Calculated properties

## gaseous Co(acac)3, name: tris(acetylacetonato)cobalt
binary-encounter-Bethe (BEB) theory on G0W0 levels//ωB97X-D3(BJ) results
remark: not checked against measurements
electron-impact TICS at 70 eV: 52.3 Å²
electron-impact TICS at 100 eV: 52.1 Å²
electron-impact TICS at 200 eV: 43.1 Å²
electron-impact TICS at 500 eV: 26.2 Å²
electron-impact TICS at 1000 eV: 16.2 Å²